First-principles data

[DFT (r2SCAN)] V₂WSi(001) (space group P4₂/mmc): r2SCAN molecular adsorption energy of CH₄ = -0.26 eV
[DFT (r2SCAN)] Ba₂RhTaO₆(111) (space group Fm-3m): r2SCAN molecular adsorption energy of CH₄ = -0.13 eV